crystal & space group & method & electronic density of states near the Fermi level (within about 0.4 eV) [states/eV per atom] \\
\hline
Au1 H1 O2 & Pmn21 & AM05 & 0.396 \\